| Crystal | Method | Zr-C separation at the saddle point for the dissociating bond [Å] | Transition-state imaginary-mode wavenumber with immobile slab atoms, sign dropped [cm⁻¹] | Bader charge on the adsorbate in the transition state (net) [e] | E_ZPE(TS) − E_ZPE(IS) [eV] |
|---|---|---|---|---|---|
| reaction Zr(cyclo[CCHCHCHCH])* → Zr* + cyclo[CCHCHCHCH]* on Si-terminated ZrSi2(021) (axes c < a < b) | rev-vdW-DF2 | 2.67 | 141 | -0.02 | -0.05 |